Relaxed structures from a DFT study of Ba on Cd's site in Mg3CdTe4 (P-43m)

They can include metastable forms and reference structures, such as a clean host or a free molecule. Learned potentials proposed many of the starting structures, and made any amorphous part.

A periodic cell (BaCd5Mg18Te24), relaxed in r2SCAN+rVV10:
48
Lattice="6.4584 -6.4584 6.4584 6.4584 -6.4584 -6.4584 6.4584 12.9167 0" pbc="T T T"
Ba 6.463 -6.426 -6.414
Te 11.322 -1.551 -4.785
Te 8.045 1.567 -4.781
Te 8.375 -4.55 -4.556
Te 11.023 4.555 -4.582
Mg 12.899 -3.21 -3.212
Mg 9.683 0.007 -3.18
Mg 6.451 3.22 -3.218
Mg 9.777 -6.445 -3.133
Mg 6.484 -3.148 -3.134
Mg 12.895 3.143 -3.144
Mg 9.608 6.424 -3.14
Te 14.583 -1.65 -1.654
Te 4.781 1.653 -1.653
Te 14.505 4.862 -1.661
Te 11.325 8.046 -1.664
Te 11.352 -4.815 -1.554
Te 8.02 4.808 -1.566
Te 8.096 -1.572 -1.542
Te 11.277 1.578 -1.542
Cd 12.961 -6.525 -0.005
Mg 3.309 -3.267 -0.043
Mg 16.053 -3.327 0.008
Mg 9.683 -3.242 0.012
Cd 12.927 -0.092 0.008
Cd 6.448 0.102 0.003
Mg 9.682 3.238 0.011
Mg 3.317 3.332 0.013
Mg 16.066 3.264 -0.039
Cd 6.413 6.524 -0.02
Cd 12.911 6.452 0.023
Te 11.325 -8.17 1.574
Te 8.094 -4.834 1.64
Te 4.795 -1.554 1.571
Te 14.584 1.552 1.581
Te 11.274 4.823 1.643
Te 8.049 8.162 1.564
Te 11.275 -1.665 1.656
Te 8.082 1.678 1.661
Mg 9.775 -6.481 3.126
Mg 6.45 -3.143 3.119
Mg 12.926 3.141 3.126
Mg 9.592 6.474 3.121
Mg 9.677 0.003 3.198
Te 4.594 -4.594 4.538
Te 14.767 4.601 4.555
Te 8.118 -1.66 4.785
Te 11.247 1.657 4.781

A periodic cell (BaCd5Mg18Te24, charge +2), relaxed in r2SCAN+rVV10 with forces of up to 0.10 eV/Å left:
48
Lattice="6.4584 -6.4584 6.4584 6.4584 -6.4584 -6.4584 6.4584 12.9167 0" pbc="T T T"
Te 11.372 4.882 -4.929
Te 8.07 1.69 -4.778
Te 11.321 -1.513 -4.747
Te 8.553 -4.219 -4.285
Mg 12.784 3.229 -3.25
Mg 9.689 6.332 -3.287
Mg 12.876 -3.212 -3.183
Mg 9.623 0.053 -3.183
Mg 6.328 -3.051 -3.056
Mg 9.767 -6.438 -2.999
Te 8.04 4.784 -1.663
Te 14.488 4.797 -1.668
Te 11.311 7.97 -1.69
Te 14.568 -1.666 -1.632
Te 4.637 1.591 -1.604
Te 11.243 1.632 -1.597
Te 11.316 -4.751 -1.477
Te 8.065 -1.533 -1.502
Cd 12.865 -0.069 -0.053
Mg 16.113 3.164 -0.086
Mg 3.32 3.487 -0.053
Cd 6.477 6.486 -0.078
Cd 13.016 -6.438 0.03
Ba 0.928 0.105 -0.03
Mg 9.615 3.219 -0.006
Cd 12.923 6.391 0.039
Mg 9.716 9.473 0.001
Mg 9.619 -3.206 0.094
Mg 16.16 -3.196 0.053
Cd 6.35 0.067 0.062
Te 11.309 -8.145 1.506
Te 14.583 1.509 1.546
Te 4.608 -1.57 1.572
Te 11.214 4.813 1.609
Te 7.982 -4.811 1.67
Te 11.244 -1.614 1.675
Te 8.02 1.664 1.658
Te 8.019 8.074 1.665
Mg 9.728 -6.477 3.022
Mg 12.741 3.002 3.029
Mg 6.252 -3.193 3.18
Mg 9.606 -0.001 3.219
Mg 9.662 6.457 3.245
Mg 12.802 -3.264 3.256
Te 14.87 4.287 4.306
Te 7.994 -1.663 4.763
Te 11.201 1.604 4.837
Te 11.289 8.041 4.808

A periodic cell (BaCd5Mg18Te24, charge +1, atomic moments summing to 0.6 μB), relaxed in r2SCAN+rVV10 with forces of up to 0.13 eV/Å left:
48
Lattice="6.4584 -6.4584 6.4584 6.4584 -6.4584 -6.4584 6.4584 12.9167 0" pbc="T T T"
Te 11.33 4.832 -4.871
Te 11.335 -1.495 -4.779
Te 8.077 1.674 -4.759
Te 8.482 -4.3 -4.331
Mg 9.671 6.36 -3.281
Mg 12.868 -3.198 -3.196
Mg 9.645 0.037 -3.175
Mg 12.827 3.21 -3.224
Mg 6.336 -3.072 -3.062
Mg 9.761 -6.429 -3.011
Te 8.037 4.788 -1.661
Te 11.33 7.951 -1.674
Te 14.564 -1.672 -1.641
Te 4.637 1.606 -1.614
Te 11.254 1.628 -1.586
Te 14.525 4.788 -1.648
Te 11.325 -4.764 -1.487
Te 8.029 -1.516 -1.51
Cd 12.873 -0.094 -0.053
Mg 16.118 3.155 -0.054
Cd 6.498 6.508 -0.062
Cd 13.028 -6.434 0.023
Mg 16.147 -3.217 0.042
Ba 0.812 0.082 -0.028
Mg 9.622 3.225 -0.007
Mg 3.307 3.462 -0.012
Cd 12.935 6.372 0.034
Mg 9.742 9.502 -0.035
Mg 9.608 -3.199 0.059
Cd 6.356 0.098 0.062
Te 11.327 -8.133 1.511
Te 14.546 1.508 1.545
Te 4.632 -1.561 1.576
Te 11.221 4.806 1.621
Te 8.059 8.106 1.644
Te 7.99 -4.809 1.656
Te 11.229 -1.629 1.662
Te 8.024 1.674 1.664
Mg 9.722 -6.483 3.024
Mg 12.773 3.028 3.054
Mg 6.276 -3.185 3.17
Mg 9.617 0.004 3.215
Mg 9.651 6.453 3.228
Mg 12.805 -3.256 3.255
Te 14.843 4.354 4.35
Te 8.014 -1.663 4.766
Te 11.211 1.605 4.83
Te 11.26 8.067 4.779

A periodic cell (BaCd5Mg18Te24, charge +2), relaxed in r2SCAN+rVV10:
48
Lattice="6.4584 -6.4584 6.4584 6.4584 -6.4584 -6.4584 6.4584 12.9167 0" pbc="T T T"
Te 11.106 -1.579 -4.902
Te 7.374 -5.534 -4.596
Te 11.931 5.463 -3.931
Mg 6.646 3.248 -3.282
Mg 9.662 0.115 -3.232
Mg 9.58 -6.467 -3.027
Mg 6.444 -3.351 -3.01
Mg 13.217 3.251 -2.77
Mg 9.698 6.743 -2.794
Te 14.527 -1.621 -1.883
Te 4.99 1.613 -1.725
Te 11.379 -4.792 -1.634
Te 8.149 -1.598 -1.648
Te 11.299 1.663 -1.565
Te 8.131 4.847 -1.534
Mg 15.09 -4.373 -1.308
Te 8.301 -8.057 -1.18
Te 4.827 -4.632 -1.191
Mg 3.557 3.605 -0.583
Cd 12.988 -0.061 -0.07
Mg 9.736 -3.213 -0.05
Cd 6.517 -0.009 0.045
Cd 6.396 6.481 0.007
Mg 9.99 -9.779 0.098
Mg 3.123 -2.949 0.119
Mg 9.772 3.301 0.102
Cd 6.522 -6.376 0.235
Cd 12.917 -6.377 0.236
Te 14.803 -4.614 1.476
Te 11.442 -1.731 1.544
Te 14.786 1.418 1.543
Te 7.878 8.299 1.581
Te 8.198 -4.665 1.718
Te 4.768 -1.418 1.713
Te 8.123 1.693 1.689
Te 11.45 -8.126 1.771
Te 11.334 4.851 1.78
Mg 9.856 -0.066 2.947
Mg 13.215 3.139 2.974
Mg 6.299 3.31 3.041
Mg 9.618 6.723 2.98
Mg 9.729 -6.444 3.189
Mg 6.425 -3.094 3.164
Te 11.371 1.598 4.611
Te 8.12 -8.082 4.683
Te 4.862 -4.783 4.668
Te 8.069 -1.342 4.723
Ba 11.386 4.94 5.755

A periodic cell (BaCd5Mg18Te24, charge -2), relaxed in r2SCAN+rVV10 with forces of up to 0.13 eV/Å left:
48
Lattice="6.4584 -6.4584 6.4584 6.4584 -6.4584 -6.4584 6.4584 12.9167 0" pbc="T T T"
Ba 6.26 -6.166 -6.073
Te 8.081 1.584 -4.848
Te 8.496 -4.385 -4.58
Te 10.916 4.478 -4.639
Mg 9.79 -6.44 -3.293
Mg 12.918 3.154 -3.306
Mg 12.875 -3.208 -3.247
Mg 9.734 0.04 -3.232
Mg 6.483 -3.204 -3.057
Mg 9.704 6.428 -3.07
Te 7.902 -7.881 -1.984
Te 10.962 -10.958 -1.804
Te 4.744 1.578 -1.777
Te 14.517 -1.622 -1.672
Te 5.014 -4.997 -1.593
Te 11.348 -4.849 -1.58
Te 1.659 -1.656 -1.592
Te 8.144 -1.518 -1.586
Te 11.33 1.613 -1.575
Te 8 4.772 -1.621
Mg 3.363 -3.317 -0.194
Mg 16.072 -3.344 -0.146
Cd 6.427 0.107 -0.067
Mg 3.373 3.348 -0.123
Cd 6.436 6.564 -0.111
Cd 12.934 -6.54 0.045
Mg 9.683 -3.224 -0.018
Mg 9.669 3.241 -0.005
Mg 15.811 3.532 -0.021
Cd 12.944 -0.034 0.056
Cd 7.491 -7.481 0.984
Te 4.825 -1.583 1.482
Te 8.096 8.14 1.483
Te 11.377 -8.218 1.623
Te 8.046 -4.649 1.627
Te 11.273 -1.643 1.633
Te 14.671 1.497 1.621
Te 8.053 1.66 1.625
Te 4.897 4.941 1.588
Te 11.104 4.873 1.623
Mg 9.531 -6.599 3.004
Mg 13.092 3.399 2.964
Mg 12.897 -3.269 3.188
Mg 6.381 -3.132 3.164
Mg 9.695 0.042 3.186
Mg 9.596 6.532 3.167
Te 11.347 1.727 4.643
Te 8.105 -1.6 4.768

A periodic cell (BaCd5Mg18Te24, charge +1, net moment 1 μB), relaxed in HSE06 with forces of up to 0.18 eV/Å left:
48
Lattice="6.4584 -6.4584 6.4584 6.4584 -6.4584 -6.4584 6.4584 12.9167 0" pbc="T T T"
Te 11.324 4.822 -4.861
Te 11.321 -1.512 -4.774
Te 8.073 1.671 -4.766
Te 8.505 -4.272 -4.301
Mg 9.669 6.36 -3.28
Mg 12.874 -3.199 -3.197
Mg 9.646 0.041 -3.174
Mg 12.832 3.207 -3.222
Mg 6.33 -3.063 -3.053
Mg 9.766 -6.442 -3.013
Te 8.036 4.791 -1.657
Te 11.322 7.964 -1.678
Te 14.56 -1.668 -1.638
Te 4.645 1.607 -1.614
Te 11.255 1.627 -1.584
Te 14.525 4.789 -1.644
Te 11.314 -4.761 -1.502
Te 8.037 -1.526 -1.519
Mg 16.116 3.156 -0.051
Cd 6.49 6.501 -0.056
Cd 13.016 -6.432 0.021
Mg 16.146 -3.217 0.042
Cd 12.875 -0.091 -0.046
Ba 0.765 0.076 -0.017
Mg 9.622 3.224 -0.007
Mg 3.309 3.461 -0.019
Cd 12.929 6.376 0.03
Mg 9.748 9.503 -0.03
Mg 9.609 -3.2 0.058
Cd 6.363 0.096 0.056
Te 11.318 -8.134 1.521
Te 4.644 -1.561 1.573
Te 14.551 1.515 1.554
Te 11.222 4.806 1.618
Te 8.059 8.103 1.638
Te 7.993 -4.809 1.651
Te 11.229 -1.63 1.659
Te 8.024 1.67 1.663
Mg 9.727 -6.474 3.024
Mg 12.77 3.022 3.046
Mg 6.284 -3.185 3.17
Mg 9.621 0.004 3.214
Mg 9.651 6.452 3.225
Mg 12.81 -3.252 3.254
Te 14.871 4.33 4.323
Te 8.015 -1.658 4.769
Te 11.213 1.605 4.832
Te 11.252 8.079 4.771

A periodic cell (BaCd5Mg18Te24), relaxed in HSE06 with forces of up to 0.11 eV/Å left:
48
Lattice="6.4584 -6.4584 6.4584 6.4584 -6.4584 -6.4584 6.4584 12.9167 0" pbc="T T T"
Ba 6.459 -6.442 -6.418
Te 11.322 -1.551 -4.787
Te 8.047 1.564 -4.785
Te 8.363 -4.558 -4.568
Te 11.037 4.568 -4.595
Mg 12.903 -3.21 -3.213
Mg 9.685 0.006 -3.179
Mg 6.451 3.217 -3.218
Mg 9.772 -6.438 -3.138
Mg 6.486 -3.152 -3.137
Mg 12.891 3.149 -3.147
Mg 9.612 6.421 -3.147
Te 14.583 -1.645 -1.652
Te 4.781 1.647 -1.653
Te 14.504 4.867 -1.66
Te 11.326 8.042 -1.661
Te 11.355 -4.817 -1.556
Te 8.019 4.812 -1.566
Te 8.093 -1.571 -1.539
Te 11.281 1.577 -1.539
Cd 12.963 -6.524 -0.006
Mg 3.302 -3.264 -0.046
Mg 16.059 -3.321 0.01
Mg 9.686 -3.24 0.014
Cd 12.927 -0.094 0.006
Cd 6.446 0.101 0.003
Mg 9.681 3.238 0.014
Mg 3.315 3.327 0.014
Mg 16.069 3.263 -0.043
Cd 6.412 6.522 -0.019
Cd 12.913 6.453 0.021
Te 11.328 -8.166 1.571
Te 8.092 -4.834 1.639
Te 4.796 -1.552 1.567
Te 14.58 1.552 1.576
Te 11.279 4.826 1.64
Te 8.045 8.159 1.563
Te 11.277 -1.66 1.656
Te 8.083 1.669 1.66
Mg 9.767 -6.486 3.13
Mg 6.444 -3.147 3.121
Mg 12.928 3.147 3.13
Mg 9.599 6.477 3.125
Mg 9.679 0.002 3.204
Te 4.608 -4.608 4.555
Te 14.746 4.619 4.575
Te 8.113 -1.661 4.787
Te 11.253 1.657 4.785

A periodic cell (BaCd5Mg18Te24, charge +1, net moment 1 μB), relaxed in HSE06:
48
Lattice="6.4584 -6.4584 6.4584 6.4584 -6.4584 -6.4584 6.4584 12.9167 0" pbc="T T T"
Ba 6.7 -6.183 -6.186
Te 11.301 -1.595 -4.754
Te 8.069 1.573 -4.801
Te 11.108 4.644 -4.721
Te 8.664 -4.237 -4.332
Mg 12.938 -3.241 -3.197
Mg 9.668 0.027 -3.169
Mg 12.855 3.152 -3.21
Mg 9.592 6.388 -3.22
Mg 9.863 -6.5 -3.076
Mg 6.399 -3.065 -3.06
Te 4.763 1.584 -1.689
Te 14.485 4.865 -1.716
Te 11.301 8.017 -1.707
Te 14.562 -1.646 -1.647
Te 11.28 1.591 -1.568
Te 8.019 4.776 -1.609
Te 11.373 -4.813 -1.525
Te 8.1 -1.564 -1.514
Mg 16.037 3.22 -0.097
Mg 3.385 3.396 -0.148
Cd 6.43 6.494 -0.063
Mg 9.683 9.602 -0.094
Cd 12.976 -6.543 0.037
Mg 9.681 -3.252 0.041
Mg 16.078 -3.308 -0.023
Cd 12.916 -0.075 0.005
Cd 6.407 0.09 0.032
Mg 9.669 3.223 -0.005
Cd 12.895 6.438 0
Te 4.741 -1.608 1.537
Te 11.286 -8.198 1.551
Te 8.069 -4.858 1.616
Te 11.274 -1.665 1.649
Te 8.074 1.649 1.645
Te 14.549 1.581 1.582
Te 11.263 4.809 1.606
Te 8.038 8.098 1.582
Mg 9.688 -6.544 3.122
Mg 6.39 -3.214 3.103
Mg 12.876 3.148 3.143
Mg 9.623 6.433 3.144
Mg 12.893 -3.271 3.214
Mg 9.656 -0.029 3.188
Te 14.62 4.666 4.648
Te 11.122 8.201 4.625
Te 8.046 -1.681 4.757
Te 11.226 1.607 4.78

A periodic cell (BaCd5Mg18Te24, charge +2), relaxed in HSE06:
48
Lattice="6.4584 -6.4584 6.4584 6.4584 -6.4584 -6.4584 6.4584 12.9167 0" pbc="T T T"
Te 11.372 4.872 -4.914
Te 8.07 1.684 -4.776
Te 11.309 -1.522 -4.748
Te 8.533 -4.234 -4.304
Mg 9.688 6.333 -3.288
Mg 12.883 -3.209 -3.179
Mg 9.628 0.062 -3.174
Mg 12.798 3.224 -3.24
Mg 6.327 -3.049 -3.056
Mg 9.767 -6.442 -3.001
Te 8.039 4.786 -1.662
Te 14.497 4.803 -1.659
Te 11.319 7.972 -1.688
Te 14.569 -1.656 -1.63
Te 4.636 1.586 -1.609
Te 11.247 1.637 -1.589
Te 11.307 -4.753 -1.485
Te 8.056 -1.53 -1.503
Cd 12.859 -0.075 -0.05
Mg 16.118 3.159 -0.089
Mg 3.316 3.481 -0.062
Cd 6.478 6.484 -0.079
Cd 13.018 -6.429 0.026
Ba 0.924 0.098 -0.039
Mg 9.616 3.224 -0.004
Cd 12.922 6.386 0.041
Mg 9.718 9.472 -0.002
Mg 9.617 -3.201 0.095
Mg 16.16 -3.198 0.05
Cd 6.352 0.078 0.064
Te 11.313 -8.142 1.506
Te 14.578 1.518 1.55
Te 4.614 -1.57 1.567
Te 11.219 4.812 1.613
Te 7.98 -4.813 1.663
Te 11.237 -1.614 1.678
Te 8.02 1.661 1.659
Te 8.024 8.069 1.659
Mg 9.723 -6.476 3.014
Mg 12.735 3.005 3.034
Mg 6.258 -3.193 3.179
Mg 9.608 0.001 3.221
Mg 9.668 6.458 3.245
Mg 12.805 -3.261 3.255
Te 14.864 4.295 4.308
Te 7.991 -1.658 4.767
Te 11.204 1.6 4.84
Te 11.294 8.045 4.807

A periodic cell (BaCd5Mg18Te24, charge +2), relaxed in HSE06 with forces of up to 0.10 eV/Å left:
48
Lattice="6.4584 -6.4584 6.4584 6.4584 -6.4584 -6.4584 6.4584 12.9167 0" pbc="T T T"
Te 11.362 4.853 -4.876
Te 11.239 -1.6 -4.732
Te 8.089 1.671 -4.745
Te 8.57 -4.25 -4.391
Mg 12.853 3.225 -3.226
Mg 9.717 6.335 -3.237
Mg 12.908 -3.182 -3.125
Mg 9.637 0.06 -3.127
Mg 9.803 -6.439 -3.023
Mg 6.389 -3.04 -3.049
Te 8.011 4.784 -1.67
Te 14.552 4.799 -1.658
Te 11.399 7.947 -1.699
Te 14.569 -1.59 -1.555
Te 4.629 1.549 -1.648
Te 11.275 1.666 -1.565
Te 11.321 -4.753 -1.481
Te 8.04 -1.504 -1.476
Mg 3.298 3.465 -0.171
Mg 9.719 -9.715 -0.083
Ba 0.871 0.017 -0.092
Mg 9.755 9.412 -0.065
Cd 13.034 -6.406 0.024
Cd 12.823 -0.057 0.006
Mg 9.591 3.234 -0.009
Cd 12.965 6.369 0.036
Cd 6.464 6.451 -0.044
Mg 9.615 -3.19 0.074
Mg 16.141 -3.201 0.083
Cd 6.351 0.107 0.083
Te 11.387 -8.145 1.503
Te 4.585 -1.584 1.52
Te 11.175 4.844 1.595
Te 8.025 8.074 1.629
Te 7.996 -4.808 1.663
Te 11.229 -1.615 1.696
Te 8.003 1.703 1.678
Te 14.606 1.66 1.688
Mg 9.743 -6.506 2.947
Mg 6.251 -3.188 3.139
Mg 12.562 3.036 3.088
Mg 12.803 -3.281 3.25
Mg 9.576 0.008 3.207
Mg 9.647 6.479 3.244
Te 14.847 4.196 4.195
Te 7.96 -1.642 4.725
Te 11.289 8.055 4.793
Te 11.145 1.555 4.891

A periodic cell (BaCd5Mg18Te24, charge +2), relaxed in HSE06:
48
Lattice="6.4584 -6.4584 6.4584 6.4584 -6.4584 -6.4584 6.4584 12.9167 0" pbc="T T T"
Te 11.126 -1.582 -4.911
Te 7.408 -5.502 -4.546
Te 11.965 5.499 -3.992
Mg 6.635 3.262 -3.28
Mg 9.674 0.112 -3.243
Mg 9.603 -6.487 -3.009
Mg 6.436 -3.328 -2.987
Mg 13.201 3.266 -2.787
Mg 9.716 6.735 -2.809
Te 14.54 -1.62 -1.886
Te 4.985 1.62 -1.73
Te 11.387 -4.796 -1.627
Te 8.152 -1.58 -1.643
Te 11.304 1.663 -1.57
Te 8.134 4.855 -1.54
Mg 15.112 -4.343 -1.281
Te 8.288 -8.067 -1.186
Te 4.825 -4.643 -1.192
Mg 3.546 3.599 -0.577
Mg 9.734 -3.213 -0.054
Cd 12.989 -0.06 -0.07
Cd 6.51 -0.001 0.044
Cd 6.401 6.485 0.003
Mg 9.985 -9.788 0.099
Mg 3.113 -2.958 0.115
Mg 9.765 3.296 0.095
Cd 6.529 -6.376 0.235
Cd 12.908 -6.393 0.227
Te 14.769 -4.634 1.48
Te 11.432 -1.725 1.541
Te 14.781 1.422 1.547
Te 7.875 8.293 1.585
Te 8.199 -4.669 1.72
Te 4.773 -1.435 1.708
Te 8.125 1.691 1.694
Te 11.44 -8.128 1.776
Te 11.329 4.848 1.782
Mg 9.843 -0.07 2.964
Mg 13.214 3.143 2.972
Mg 6.304 3.3 3.048
Mg 9.624 6.728 2.975
Mg 9.72 -6.446 3.197
Mg 6.423 -3.111 3.173
Te 11.363 1.612 4.613
Te 8.104 -8.084 4.688
Te 4.862 -4.804 4.68
Te 8.063 -1.354 4.723
Ba 11.391 4.937 5.714

A periodic cell (BaCd5Mg18Te24, charge -2), relaxed in HSE06 with forces of up to 0.18 eV/Å left:
48
Lattice="6.4584 -6.4584 6.4584 6.4584 -6.4584 -6.4584 6.4584 12.9167 0" pbc="T T T"
Ba 6.266 -6.195 -6.096
Te 8.083 1.585 -4.846
Te 8.518 -4.363 -4.561
Te 10.9 4.456 -4.62
Mg 9.799 -6.435 -3.292
Mg 12.919 3.148 -3.303
Mg 12.878 -3.206 -3.249
Mg 9.735 0.039 -3.232
Mg 6.488 -3.198 -3.052
Mg 9.698 6.425 -3.066
Te 7.919 -7.893 -1.993
Te 10.942 -10.935 -1.828
Te 4.744 1.577 -1.777
Te 14.518 -1.624 -1.673
Te 5.004 -4.985 -1.6
Te 11.346 -4.841 -1.584
Te 1.644 -1.642 -1.581
Te 8.152 -1.524 -1.589
Te 11.326 1.614 -1.575
Te 8 4.768 -1.62
Mg 3.352 -3.305 -0.199
Mg 16.069 -3.351 -0.148
Cd 6.426 0.105 -0.071
Mg 3.38 3.354 -0.127
Cd 6.437 6.562 -0.112
Cd 12.936 -6.538 0.038
Mg 9.685 -3.225 -0.013
Mg 9.668 3.24 -0.004
Mg 15.809 3.535 -0.006
Cd 12.946 -0.037 0.053
Cd 7.469 -7.464 0.963
Te 4.827 -1.585 1.482
Te 8.097 8.138 1.48
Te 11.383 -8.214 1.621
Te 8.062 -4.651 1.639
Te 11.275 -1.642 1.634
Te 14.665 1.496 1.624
Te 8.05 1.66 1.623
Te 4.894 4.937 1.59
Te 11.101 4.858 1.639
Mg 9.527 -6.617 3.01
Mg 13.103 3.403 2.973
Mg 12.894 -3.273 3.189
Mg 6.388 -3.128 3.159
Mg 9.697 0.045 3.184
Mg 9.592 6.532 3.164
Te 11.35 1.723 4.646
Te 8.108 -1.595 4.765

A periodic cell (BaCd5Mg18Te24, charge +1, net moment 1 μB), relaxed in DD-RSH-CAM with forces of up to 0.15 eV/Å left:
48
Lattice="6.4584 -6.4584 6.4584 6.4584 -6.4584 -6.4584 6.4584 12.9167 0" pbc="T T T"
Te 11.328 4.824 -4.862
Te 11.314 -1.519 -4.77
Te 8.077 1.676 -4.764
Te 8.499 -4.28 -4.308
Mg 9.67 6.36 -3.283
Mg 12.878 -3.198 -3.197
Mg 9.647 0.044 -3.174
Mg 12.834 3.208 -3.223
Mg 6.328 -3.064 -3.053
Mg 9.766 -6.446 -3.013
Te 8.041 4.787 -1.661
Te 11.316 7.969 -1.681
Te 14.564 -1.672 -1.641
Te 4.643 1.611 -1.617
Te 11.252 1.633 -1.588
Te 14.531 4.784 -1.647
Te 11.308 -4.756 -1.509
Te 8.042 -1.532 -1.525
Mg 16.119 3.152 -0.051
Cd 6.489 6.501 -0.056
Cd 13.015 -6.431 0.02
Mg 16.148 -3.214 0.041
Cd 12.876 -0.091 -0.046
Ba 0.757 0.073 -0.017
Mg 9.623 3.225 -0.006
Mg 3.309 3.46 -0.023
Cd 12.927 6.375 0.03
Mg 9.746 9.505 -0.03
Mg 9.609 -3.199 0.06
Cd 6.364 0.096 0.055
Te 11.312 -8.138 1.527
Te 4.642 -1.566 1.577
Te 14.553 1.52 1.558
Te 11.219 4.802 1.623
Te 8.065 8.106 1.642
Te 7.997 -4.806 1.654
Te 11.226 -1.635 1.663
Te 8.028 1.673 1.665
Mg 9.725 -6.472 3.026
Mg 12.773 3.025 3.049
Mg 6.285 -3.187 3.171
Mg 9.621 0.004 3.214
Mg 9.652 6.452 3.228
Mg 12.811 -3.251 3.253
Te 14.865 4.341 4.332
Te 8.019 -1.661 4.765
Te 11.209 1.609 4.827
Te 11.256 8.077 4.773

A periodic cell (BaCd5Mg18Te24, charge +1, net moment 1 μB), relaxed in DD-RSH-CAM:
48
Lattice="6.4584 -6.4584 6.4584 6.4584 -6.4584 -6.4584 6.4584 12.9167 0" pbc="T T T"
Ba 6.691 -6.192 -6.195
Te 8.073 1.579 -4.799
Te 11.289 -1.607 -4.747
Te 11.114 4.651 -4.725
Te 8.661 -4.24 -4.337
Mg 12.942 -3.24 -3.197
Mg 9.669 0.031 -3.169
Mg 12.855 3.154 -3.213
Mg 9.593 6.388 -3.223
Mg 9.866 -6.504 -3.073
Mg 6.394 -3.063 -3.058
Te 4.761 1.586 -1.694
Te 14.491 4.86 -1.72
Te 11.295 8.021 -1.71
Te 14.567 -1.65 -1.65
Te 11.277 1.597 -1.572
Te 8.022 4.773 -1.612
Te 11.368 -4.806 -1.531
Te 8.107 -1.57 -1.522
Mg 3.386 3.396 -0.155
Mg 16.039 3.217 -0.096
Cd 6.429 6.493 -0.062
Mg 9.679 9.604 -0.094
Cd 12.976 -6.541 0.037
Mg 9.681 -3.252 0.044
Mg 16.082 -3.304 -0.022
Cd 12.916 -0.075 0.005
Cd 6.409 0.089 0.031
Mg 9.669 3.223 -0.005
Cd 12.895 6.437 0
Te 4.738 -1.613 1.542
Te 11.282 -8.201 1.555
Te 8.072 -4.854 1.62
Te 14.552 1.587 1.587
Te 8.077 1.652 1.648
Te 11.258 4.805 1.611
Te 8.043 8.101 1.586
Te 11.27 -1.669 1.654
Mg 9.686 -6.544 3.123
Mg 6.389 -3.217 3.105
Mg 12.877 3.152 3.147
Mg 9.625 6.434 3.147
Mg 12.894 -3.27 3.213
Mg 9.656 -0.028 3.188
Te 11.127 8.197 4.631
Te 14.618 4.671 4.652
Te 8.049 -1.684 4.752
Te 11.222 1.611 4.776

A periodic cell (BaCd5Mg18Te24, charge +2), relaxed in DD-RSH-CAM:
48
Lattice="6.4584 -6.4584 6.4584 6.4584 -6.4584 -6.4584 6.4584 12.9167 0" pbc="T T T"
Te 11.376 4.873 -4.915
Te 8.074 1.689 -4.773
Te 11.299 -1.532 -4.743
Te 8.527 -4.24 -4.312
Mg 9.689 6.332 -3.291
Mg 12.887 -3.208 -3.178
Mg 9.629 0.066 -3.173
Mg 12.8 3.224 -3.241
Mg 6.326 -3.051 -3.057
Mg 9.767 -6.445 -3.002
Te 8.043 4.781 -1.666
Te 14.504 4.799 -1.662
Te 11.312 7.978 -1.694
Te 14.573 -1.66 -1.632
Te 4.633 1.589 -1.613
Te 11.244 1.643 -1.592
Te 11.301 -4.748 -1.492
Te 8.062 -1.536 -1.511
Mg 16.121 3.156 -0.09
Mg 3.314 3.48 -0.067
Cd 6.478 6.483 -0.079
Cd 13.018 -6.428 0.025
Cd 12.859 -0.076 -0.05
Ba 0.92 0.096 -0.039
Mg 9.616 3.225 -0.004
Cd 12.92 6.385 0.041
Mg 9.716 9.472 0
Mg 9.618 -3.201 0.097
Mg 16.162 -3.195 0.05
Cd 6.354 0.078 0.064
Te 11.306 -8.147 1.513
Te 4.611 -1.574 1.571
Te 14.583 1.526 1.557
Te 11.214 4.808 1.618
Te 7.983 -4.808 1.665
Te 11.233 -1.619 1.682
Te 8.025 1.664 1.662
Te 8.03 8.072 1.664
Mg 9.721 -6.473 3.014
Mg 12.733 3.007 3.036
Mg 6.26 -3.195 3.181
Mg 9.608 0.002 3.221
Mg 9.67 6.458 3.247
Mg 12.807 -3.259 3.253
Te 14.861 4.3 4.312
Te 7.994 -1.661 4.763
Te 11.199 1.604 4.836
Te 11.298 8.043 4.808

A periodic cell (BaCd5Mg18Te24, charge +2), relaxed in DD-RSH-CAM:
48
Lattice="6.4584 -6.4584 6.4584 6.4584 -6.4584 -6.4584 6.4584 12.9167 0" pbc="T T T"
Te 11.348 4.86 -4.858
Te 11.182 -1.661 -4.719
Te 8.105 1.672 -4.729
Te 8.613 -4.222 -4.421
Mg 12.866 3.24 -3.224
Mg 9.724 6.358 -3.216
Mg 12.911 -3.181 -3.098
Mg 6.437 -3.042 -3.051
Mg 9.641 0.059 -3.107
Mg 9.819 -6.421 -3.039
Te 8.126 -8.119 -1.666
Te 4.976 -4.966 -1.7
Te 4.636 1.531 -1.675
Te 8.007 4.787 -1.676
Te 11.285 1.681 -1.568
Te 11.328 -4.756 -1.472
Te 14.566 -1.574 -1.547
Te 8.059 -1.505 -1.458
Mg 3.281 3.451 -0.245
Mg 9.744 -9.706 -0.071
Ba 0.849 -0.009 -0.099
Mg 9.744 9.396 -0.103
Cd 13.048 -6.402 0.027
Cd 12.824 -0.036 0.025
Mg 9.583 3.238 -0.019
Cd 6.44 6.434 -0.036
Cd 12.989 6.356 0.043
Mg 9.63 -3.194 0.082
Mg 16.131 -3.186 0.098
Cd 6.343 0.1 0.093
Te 11.418 -8.155 1.513
Te 4.564 -1.603 1.508
Te 11.155 4.852 1.589
Te 8.014 8.076 1.619
Te 8.015 -4.813 1.673
Te 11.233 -1.608 1.708
Te 7.995 1.723 1.676
Te 14.617 1.719 1.741
Mg 9.741 -6.546 2.941
Mg 6.237 -3.205 3.121
Mg 12.507 3.054 3.118
Mg 12.806 -3.287 3.245
Mg 9.559 0.016 3.19
Mg 9.635 6.492 3.242
Te 14.838 4.164 4.168
Te 7.943 -1.637 4.688
Te 11.284 8.051 4.792
Te 11.107 1.548 4.906
